DFT results

r2SCAN+rVV10 run on native oxide of molybdenum, modeled as amorphous MoO3 with 4.1 OH per nm², MoCl5 adsorbed on a full inhibitor layer of aniline (bound by aniline + OH* → C6H6N* + H2O; 2.7 per nm²), less one molecule per cell,, 1.46 nm² supercell (remark: one patch of a glass that a learned potential made) finished: shortest distance from the molecule's Cl to the surface's H = 2.38 Å, shortest distance from the molecule's Cl to the surface's Mo = 2.66 Å, shortest distance from the molecule's Mo to the surface's O = 1.85 Å, vertical position of the precursor's Mo atom relative to the topmost non-hydrogen atom of the unperturbed layer, positive above = -0.9 Å, Bader net charge of the adsorbate = -0.38 e
r2SCAN+rVV10 run on amorphous Al2O3 with 7.2 OH per 100 Å² of surface, HfCl4 adsorbed on a full inhibitor layer of acetylacetone (enol) (bound by Hacac + OH* → C5H7O2* + H2O; 3.6 per nm²), 1.11 nm² supercell (remark: one patch of a glass that a learned potential made; the slab has a lower form) finished: shortest distance from the molecule's Cl to the surface's H = 2.23 Å, nearest-neighbour distance from the molecule's Hf to inhibitor O = 2.09 Å, vertical position of the precursor's Hf atom relative to the topmost non-hydrogen atom of the unperturbed layer, positive above = 0.3 Å, Bader net charge of the adsorbate = -0.11 e
r2SCAN+rVV10 run on amorphous SiO2 with 4.1 OH per nm², HfCl4 adsorbed on a full inhibitor layer of tris(dimethylamino)(methyl)silane (bound by SiMe(NMe2)3 + H* → SiC5H15N2* + C2H7N; 1.4 per nm²), less one molecule per cell,, 1.45 nm² cell (remark: one patch of a glass that a learned potential made; the slab has a lower form) finished: shortest distance from the molecule's Cl to the surface's H = 2.32 Å, shortest distance from the molecule's Hf to the surface's O = 2.33 Å, vertical position of the precursor's Hf atom relative to the topmost non-hydrogen atom of the unperturbed layer, positive above = -1.6 Å, Bader net charge of the adsorbate = -0.05 e
r2SCAN+rVV10 run on amorphous HfO2 with 6.7 OH per 100 Å² of surface, HfCl4 adsorbed on a full inhibitor layer of methanesulfonic acid (bound by MeSO3H + OH* → CH3SO3* + H2O; 4.2 per nm²), less one molecule per cell,, 1.19 nm² supercell (remark: one patch of a glass that a learned potential made; the reference layer relaxed to a lower form) finished: shortest distance from the molecule's Cl to the surface's H = 2.14 Å, shortest distance from the molecule's Hf to the surface's O = 2.34 Å, nearest-neighbour distance from the molecule's Hf to inhibitor O = 2.26 Å, vertical position of the precursor's Hf atom relative to the topmost non-hydrogen atom of the unperturbed layer, positive above = -0.5 Å, Bader net charge of the adsorbate = -0.07 e
r2SCAN+rVV10 run on a-Si3N4 with 4.3 NH2/nm² and 4.3 NH/nm², MoCl5 adsorbed on a full inhibitor layer of CF3COOH (bound by CF3COOH + NH2* → C2O2F3* + NH3; 3.4 per nm²), less one molecule per cell,, 1.16 nm² supercell (remark: one patch of a glass that a learned potential made; the slab has a lower form) finished: shortest distance from the molecule's Cl to the surface's H = 2.38 Å, shortest distance from the molecule's Mo to the surface's N = 2.35 Å, vertical position of the precursor's Mo atom relative to the topmost non-hydrogen atom of the unperturbed layer, positive above = -1.7 Å, Bader net charge of the adsorbate = -0.12 e
r2SCAN+rVV10 run on amorphous Ta2O5 with 4.7 OH per nm², HfCl4 adsorbed on a full inhibitor layer of (dimethylamino)trimethylsilane (bound by SiMe3(NMe2) + H* → SiC3H9* + C2H7N; 3.9 per nm²), less one molecule per cell,, 1.27 nm² cell (remark: one patch of a glass that a learned potential made; the slab has a lower form) finished: shortest distance from the molecule's Cl to the surface's H = 2.10 Å, shortest distance from the molecule's Hf to the surface's O = 2.19 Å, vertical position of the precursor's Hf atom relative to the topmost non-hydrogen atom of the unperturbed layer, positive above = 0.0 Å, Bader net charge of the adsorbate = -0.06 e
r2SCAN+rVV10 run on H-terminated Si(110) (one H per top-layer Si atom), SiCl4 adsorbed, 1.25 nm² supercell finished: shortest distance from the molecule's Cl to the surface's H = 3.11 Å
r2SCAN+rVV10 run on OH-passivated 4H-SiC(0001) (one Si–OH bond per topmost Si), MoCl5 adsorbed, 0.98 nm² supercell (remark: on the hexagonally stacked one of this polytype's two terraces) finished: shortest distance from the molecule's Cl to the surface's H = 2.70 Å, Bader net charge of the adsorbate = 0.01 e
r2SCAN+rVV10 run on Cu2O(100) with 5.6×10¹⁴ cm⁻² bridging OH (copper native oxide model), HfCl4 adsorbed on a full inhibitor layer of 3-hexyne (bound by hexyne + H* → C6H11*; 2.8 per nm²), less one molecule per cell,, 1.43 nm² supercell finished: shortest distance from the molecule's Cl to the surface's H = 2.32 Å, shortest distance from the molecule's Hf to the surface's O = 2.11 Å, vertical position of the precursor's Hf atom relative to the topmost non-hydrogen atom of the unperturbed layer, positive above = -2.1 Å, Bader net charge of the adsorbate = -0.12 e
r2SCAN+rVV10 run on amorphous TiO2 with 4.1 OH per 100 Å² of surface, MoCl5 adsorbed on a full inhibitor layer of acetylacetone (enol) (bound by Hacac + OH* → C5H7O2* + H2O; 2.0 per nm²), 1.46 nm² supercell (remark: one patch of a glass that a learned potential made) finished: shortest distance from the molecule's Cl to the surface's H = 2.15 Å, vertical position of the precursor's Mo atom relative to the topmost non-hydrogen atom of the unperturbed layer, positive above = -1.4 Å, Bader net charge of the adsorbate = -0.13 e